Simulation summary

crystal & symmetry & case & functional & result \\
\hline
LaNiSi & I4$_1$md & - & DFT (PBEsol) & near-Fermi-level density of states (DOS, window half-width ≈ 0.2 eV) 0.744 states/eV per atom \\
Ti4C3N & Pm-3m & +1.5% uniaxial strain along [001] & DFT-LDA & near-Fermi-level density of states (DOS, window half-width ≈ 0.2 eV) 0.218 states/eV per atom; E$_{strain}$ 3.577 meV per atom; axial stress under uniaxial loading (tensile positive) 7.868 GPa \\
Ba$_2$AsTaO$_6$ & P4/mmm & - & DFT (PBE) & near-Fermi-level density of states (DOS, window half-width ≈ 0.2 eV) 0.050 states/eV per atom \\
SnRuPb₂O₆ & I4/m & - & PW91 & near-Fermi-level density of states (DOS, window half-width ≈ 0.2 eV) 0.450 states/eV per atom; spin polarization P close to the Fermi level -93.09 %; largest atomic spin magnetic moment 1.317 μB \\
CoPt$_2$Ni & Cmmm & +2% equibiaxial strain in (010) & DFT (PBEsol) & near-Fermi-level density of states (DOS, window half-width ≈ 0.2 eV) 1.245 states/eV per atom; mean Fermi velocity ⟨v$_F$⟩ 2.947 10⁵ m/s; spin polarization P close to the Fermi level -64.62 %; largest atomic spin magnetic moment 2.017 μB; E$_{strain}$ 9.596 meV per atom; average in-plane normal stress (+ tensile, − compressive) 6.060 GPa \\
rock-salt indium(III) phosphide & - & at the lattice parameters of InAs & r2SCAN meta-GGA & near-Fermi-level density of states (DOS, window half-width ≈ 0.2 eV) 0.569 states/eV per atom; mean Fermi velocity ⟨v$_F$⟩ 6.649 10⁵ m/s \\
1T-titanium ditelluride & P$\bar{3}$m1 & +1% equibiaxial strain in (0001) & PBE+D3(BJ) & near-Fermi-level density of states (DOS, window half-width ≈ 0.2 eV) 0.470 states/eV per atom; mean Fermi velocity ⟨v$_F$⟩ 4.380 10⁵ m/s; E$_{strain}$ 1.624 meV per atom; average in-plane normal stress (+ tensile, − compressive) 0.978 GPa \\
La2CoCuSb4 & P-4m2 & - & DFT-LDA & near-Fermi-level density of states (DOS, window half-width ≈ 0.2 eV) 0.719 states/eV per atom; spin polarization P close to the Fermi level -26.24 %; largest atomic spin magnetic moment 0.543 μB \\